Computed values

ωB97M-V/SMD//B3LYP-D4 with no outer waters run on aqueous [Ru(SO4)2(H2O)4]⁻, octahedral, doublet, ligand bound by 2 sulfuryl O; ligand, in any protonation state: sulfate finished: Wiberg bond order from Ru to the ligand's sulfuryl O = 0.50, lowest Wiberg bond order from Ru to water = 0.34, highest Wiberg bond order from Ru to water = 0.35